Calculated properties

orthorhombic ordered Si<sub>1.5</sub>Ge<sub>0.5</sub>C(100) (space group Imm2), 9.6 Å film by r²SCAN (remark: doubtful: it includes the strain energy of another functional's geometry) => surface energy γ 1.44 J m-2